{"compound": "symmetric Σ7 (321)[-111] tilt grain boundary in NiAl (CsCl structure) decorated with P on Al sites", "system": "1.09 solutes per nm² of boundary", "method": "DFT (r2SCAN)", "remark": "not checked against measurements", "segregation energy from the same sort of site in bulk NiAl (negative if bound) (most stable site) [eV]": -1.02}
{"compound": "niobium metal (Nb)", "space_group": "Im-3m, #229", "system": "suspended (110)-oriented film, 0.7 nm in thickness,, thickness 3 ML, temperature 300 K, current direction [001]", "method": "DFT (r2SCAN)", "remark": "not checked against measurements", "ballistic conductance per width [G₀/nm]": 15.4, "ballistic conductance per cross-sectional area [×10¹⁵ S/m²]": 1.69, "ratio to the bulk's ballistic conductance per area": 0.886, "ratio to the bulk's conductivity (at the same constant relaxation time)": 0.900}
{"compound": "free-standing HfO2 slab (parent phase: polar orthorhombic Pca21, orientation: (010), cation layers: 2)", "system": "polar along c, each face carrying 2 H2O per 26 Å² surface cell", "method": "r2SCAN+rVV10", "remark": "not checked against measurements", "mean bond length of O bound to 4 cations (at the surface) [Å]": 2.16, "mean Bader charge of O bound to 4 cations (at the surface) [e]": -1.33, "mean bond length of OH bound to 1 cation (at the surface) [Å]": 1.99, "mean Bader charge of OH bound to 1 cation (at the surface) [e]": -0.66, "mean bond length of OH bound to 2 cations (at the surface) [Å]": 2.15, "mean Bader charge of OH bound to 2 cations (at the surface) [e]": -0.67}
{"compound": "2-atom Bi cluster on H-passivated Si(111) with one H per surface Si atom", "system": "minimum-energy configuration found, non-reacted with the surface", "method": "r2SCAN+rVV10", "remark": "this method missed its lab check", "binding energy per atom against free atoms (positive if bound) [eV]": 1.24}
{"compound": "HfZrO4", "space_group": "P21", "system": "Ga on Hf's site, an ordered alloy", "method": "DFT (r2SCAN)", "remark": "this charge state isn't settled", "distance from the Ga atom to its nearest neighbour, O (charge -3) [Å]": 2.12, "displacement of the Ga atom from the lattice site (charge -3) [Å]": 0.16}
{"compound": "reaction TaF5(PH3)(g) → TaF4(PH3)(g) + F(g)", "method": "PBE0-D3(BJ)//ωB97X-D3(BJ)", "remark": "not checked against measurements", "bond dissociation energy at 0 K [eV]": 6.03}
{"compound": "clean Mo(110)", "system": "trimethylindium adsorbed on a full inhibitor layer of (dimethylamino)trimethylsilane (bound by SiMe3(NMe2) → SiC5H14N* + ½ H2; 2.0 per nm²), less one molecule per cell,, 1.54 nm² supercell", "method": "transition-state theory on optB88-vdW//r2SCAN+rVV10", "remark": "not checked against measurements; with estimated vibrations", "Arrhenius activation energy of molecular desorption (250 °C) [eV]": 0.60, "log10 of the rate constant of molecular desorption in s⁻¹ (150 °C)": 9.2, "log10 of the rate constant of molecular desorption in s⁻¹ (250 °C)": 10.6, "log10 of the rate constant of molecular desorption in s⁻¹ (350 °C)": 11.5}
{"compound": "wurtzite CoO(0001) with 5.7 bridging OH per nm² (a model of cobalt's native oxide)", "system": "reaction HfCl4 → HfCl3* + Cl* at a full inhibitor layer of butanethiol (bound by BuSH + OH* → C4H9S* + H2O; 5.7 per nm²), less one molecule per cell,, 1.40 nm² cell", "method": "optB88-vdW//r2SCAN+rVV10", "remark": "not checked against measurements; from a constrained structure, not a true saddle; the top may be a constrained point on the way into the layer; this method nearly closes the oxide's gap", "transition-state energy (relative to the separated reactants) [eV]": 0.35, "shift of the transition-state energy by the inhibitor (inhibited less uninhibited surface, each at its best site) [eV]": 2.90}
{"compound": "gas-phase dissociation Ge(iPr)Cl3⁻ → GeCl3⁻ + iPr", "method": "ωB97M-V//ωB97X-D3(BJ)", "remark": "not checked against measurements", "dissociation energy at 0 K [eV]": 0.52}
{"compound": "isolated neutral Rb–Tl diatomic system", "system": "spin treatment: unrestricted, state: lowest found", "method": "scalar-relativistic r2SCAN", "expectation value of S² (1.4 Å apart)": 2.01, "expectation value of S² (1.5 Å apart)": 2.01, "expectation value of S² (1.6 Å apart)": 2.01, "expectation value of S² (1.8 Å apart)": 2.01, "expectation value of S² (2 Å apart)": 2.01, "expectation value of S² (2.2 Å apart)": 2.01}
{"compound": "amorphous Si36F8O68 representing fluorosilicate glass (SiOF) with 7 at.% F", "system": "one H2 molecule", "method": "transition-state theory on r2SCAN on r2SCAN+rVV10 geometries", "remark": "not checked against measurements; the glass is a bond-switching model; uncertain by an order of magnitude or more; a real film may be far more permeable", "log10 of the permeability in mol/(m s Pa) (dilute gas, 25 °C, median over 5 cells)": -18.8, "log10 of the permeability in mol/(m s Pa) (dilute gas, 200 °C, median over 5 cells)": -16.5, "log10 of the permeability in mol/(m s Pa) (dilute gas, 400 °C, median over 5 cells)": -15.3, "log10 of the permeability in mol/(m s Pa) (dilute gas, 900 °C, median over 5 cells)": -14.0}
{"compound": "Si-substituted W(110) with 25% Si in the first atomic layer", "method": "RPBE", "remark": "the added element's arrangement is assumed", "work function [eV]": 4.53}
{"compound": "O(ads) on Rh(211) precovered with C5H5 at 1.7 groups/nm²", "system": "surface cell area 1.78 nm²", "method": "rev-vdW-DF2", "remark": "the search may have missed a lower arrangement of the layer", "shortest bond from adsorbate O to surface Rh [Å]": 1.88}
{"compound": "cubic boron monophosphide", "system": "nitrogen-on-phosphorus substitution (N(P)), uncharged defects, concentration 1×10^20 cm^-3", "method": "PBEsol (partly with r2SCAN force constants) + T-matrix and Boltzmann transport", "remark": "the same calculation in r2SCAN missed its lab check", "mean phonon-defect scattering rate from the mass change alone (1.5 THz) [ns⁻¹]": 0.011, "mean phonon-defect scattering rate from the mass change alone (2 THz) [ns⁻¹]": 0.035, "mean phonon-defect scattering rate from the mass change alone (3 THz) [ns⁻¹]": 0.18, "mean phonon-defect scattering rate from the mass change alone (4 THz) [ns⁻¹]": 0.59, "mean phonon-defect scattering rate from the mass change alone (6 THz) [ns⁻¹]": 3.8, "mean phonon-defect scattering rate from the mass change alone (8 THz) [ns⁻¹]": 16}
{"compound": "antipolar orthorhombic (Pbca) Hf0.5Zr0.5O2 with Ti on 6.25% of the cation sites", "system": "clamped to the polar phase's (111) plane at -3% biaxial strain, in its own lowest orientation, one quasi-random Hf15Zr15Ti2O64 cell", "method": "DFT (r2SCAN)", "remark": "not checked against measurements", "shortest edge of the pseudocubic cell [Å]": 4.969, "middle edge of the pseudocubic cell [Å]": 5.007, "longest edge of the pseudocubic cell [Å]": 5.183}
{"compound": "4H-carborundum", "system": "gold in an interstitial position (Au(i))", "method": "hybrid DFT (HSE06)", "remark": "a lower state may be missing; spin-orbit coupling matters here, and is left out; less sure for a partly filled d or f shell; the host's gap may be too narrow; the guest may have taken a host atom's site; this method missed its lab check", "transition level above valence band (+2/+1) [eV]": 0.55, "transition level below conduction band (+2/+1) [eV]": 2.59}
{"compound": "gas-phase electron-impact dissociative ionization e + GaHFCl → GaFCl⁺ + H + 2e", "method": "PBE0-D3(BJ)//ωB97X-D3(BJ)", "remark": "not checked against measurements", "thermochemical threshold energy at 0 K [eV]": 11.86}
{"compound": "scission of surface-bound CH3C into surface-bound CH3 and a carbon adatom on the Hf/N termination of HfN(100)", "method": "RPBE//rev-vdW-DF2", "remark": "the program warned about an electronic state", "activation barrier from the adsorbed reactant [eV]": 1.40}
{"compound": "rock-salt TiN", "space_group": "Fm-3m", "system": "Ni on Ti's site", "method": "DFT-PBEsol", "remark": "not checked against measurements", "change in formation energy at a hydrostatic volume change of -1.5% [meV]": 19, "change in formation energy at a hydrostatic volume change of +1.5% [meV]": -24, "change in formation energy at -2% biaxial strain in the (001) plane [meV]": -48, "change in formation energy at -1% strain under uniaxial stress along [100] [meV]": -4, "change in formation energy at +1% strain under uniaxial stress along [100] [meV]": -21}
{"compound": "reaction Ti(CH3CH(CH3)O)3(CH3C(CH3)O)* → Ti(CH3CH(CH3)O)3* + CH3C(CH3)O* on Al-terminated γ-TiAl(110)", "method": "RPBE//rev-vdW-DF2", "remark": "this method puts whole depositions too far uphill", "reaction energy (each species adsorbed separately) [eV]": -0.26}
{"compound": "iridium (Ir)", "space_group": "Fm-3m, #225", "system": "nitrogen interstitial at the 60-degree dislocation with a 1/2⟨110⟩ Burgers vector, b = 1/2⟨110⟩, line direction ⟨110⟩, slip plane (111), defect spacing of 8.1 Å along the line", "method": "DFT-PBEsol", "remark": "the same calculation in r2SCAN missed its lab check in other metals", "binding energy to the dislocation (positive if they attract) [eV]": 1.76}
{"compound": "InGaZnO4:Sn (R3m) at a doping concentration of 7.7×10²⁰ cm⁻³ (6.25% of In replaced)", "system": "crystalline, Ga and Zn in distinct layers, ordered neutral dopants, lattice constants fixed at pristine r2SCAN values, SOC neglected", "method": "LAK on r2SCAN geometries", "remark": "not checked against measurements", "band velocity relative to the undoped band's (corrected for the array's band folding, at the Fermi surface)": 0.99, "spectral weight kept by the unfolded band (at the Fermi surface) [%]": 98, "share of the band on Sn (at the Fermi surface) [%]": 2.8, "share of the band on the replaced atom before doping (at the Fermi surface) [%]": 1.8}
{"compound": "6.25 cat.% Sc-doped tetragonal Hf0.5Zr0.5O2 (P42/nmc) with 1.56% compensating plus 1.56% uncompensated vacancies on the O sites", "system": "zero external stress, random alloy modelled by one Hf15Zr15Sc2O62 SQS", "method": "r2SCAN+rVV10", "remark": "not checked against measurements", "shortest edge of the pseudocubic cell [Å]": 5.065, "middle edge of the pseudocubic cell [Å]": 5.068, "longest edge of the pseudocubic cell [Å]": 5.163}
{"compound": "isolated neutral Nb–Hg diatomic system", "system": "lowest state found, E(AB) − E(A) − E(B)", "method": "scalar-relativistic Hartree-Fock", "remark": "not checked against measurements", "interaction energy (2.4 Å apart) [eV]": 1.547, "interaction energy (2.6 Å apart) [eV]": 0.727, "interaction energy (2.8 Å apart) [eV]": 0.326}